Computed values

At the r²SCAN level, ScTaRu2 [P4/mmm] shows a 400–700 nm absorption cross section per volume of a sphere in water in the small-particle limit of 8.3 μm²/μm³ and a 700–1350 nm absorption cross section per volume of a sphere in water in the small-particle limit of 3.9 μm²/μm³.
According to r²SCAN, the Sc-Ni-Pt-Ag compound Sc4NiPt2Ag [R-3m, No. 166] has a 400–700 nm absorption cross section per volume of a sphere in water in the small-particle limit of 26 μm²/μm³ and a 700–1350 nm absorption cross section per volume of a sphere in water in the small-particle limit of 7.8 μm²/μm³.
At the r²SCAN level, Ca3Ni4Si2 (calcium nickel silicide) [C2/m, No. 12] shows a 400–700 nm absorption cross section per volume of a sphere in water in the small-particle limit of 23 μm²/μm³ and a 700–1350 nm absorption cross section per volume of a sphere in water in the small-particle limit of 5.2 μm²/μm³.
According to r²SCAN, Ho3Ir2Ge3 [Cmcm] has a 400–700 nm absorption cross section per volume of a sphere in water in the small-particle limit of 14 μm²/μm³ and a 700–1350 nm absorption cross section per volume of a sphere in water in the small-particle limit of 6.5 μm²/μm³.
At the r²SCAN level, the Cu-Ag compound Cu3Ag [C2/m, No. 12] shows a 400–700 nm absorption cross section per volume of a sphere in water in the small-particle limit of 31 μm²/μm³ and a 700–1350 nm absorption cross section per volume of a sphere in water in the small-particle limit of 0.90 μm²/μm³.
At the r²SCAN level, LuCu6O8I [Fm-3m, No. 225] shows a 400–700 nm absorption cross section per volume of a sphere in water in the small-particle limit of 19 μm²/μm³ and a 700–1350 nm absorption cross section per volume of a sphere in water in the small-particle limit of 7.5 μm²/μm³.
At the r²SCAN level, Ir3ZnB2 (iridium zinc boride) [Pmma, No. 51] shows a 400–700 nm absorption cross section per volume of a sphere in water in the small-particle limit of 13 μm²/μm³ and a 700–1350 nm absorption cross section per volume of a sphere in water in the small-particle limit of 6.9 μm²/μm³.
At the r²SCAN level, the Sc-Au compound Sc3Au5 [P4/mmm, No. 123] shows a 400–700 nm absorption cross section per volume of a sphere in water in the small-particle limit of 15 μm²/μm³ and a 700–1350 nm absorption cross section per volume of a sphere in water in the small-particle limit of 8.3 μm²/μm³.
At the r²SCAN level, ScRh6Ge4 (scandium rhodium germanide) [P-6m2, No. 187] shows a 400–700 nm absorption cross section per volume of a sphere in water in the small-particle limit of 15 μm²/μm³ and a 700–1350 nm absorption cross section per volume of a sphere in water in the small-particle limit of 4.5 μm²/μm³.
At the r²SCAN level, BaMg4AuZn2 [R-3m] shows a 400–700 nm absorption cross section per volume of a sphere in water in the small-particle limit of 14 μm²/μm³ and a 700–1350 nm absorption cross section per volume of a sphere in water in the small-particle limit of 3.7 μm²/μm³.
At the r2SCAN+rVV10 level, La2Ge2Bi [P4/mbm, No. 127] shows a 400–700 nm absorption cross section per volume of a sphere in water in the small-particle limit of 14 μm²/μm³ and a 700–1350 nm absorption cross section per volume of a sphere in water in the small-particle limit of 5.7 μm²/μm³.
At the r²SCAN level, the Nb-Pt-Cu compound NbPt5Cu [P4/mmm, No. 123] shows a 400–700 nm absorption cross section per volume of a sphere in water in the small-particle limit of 6.3 μm²/μm³ and a 700–1350 nm absorption cross section per volume of a sphere in water in the small-particle limit of 3.7 μm²/μm³.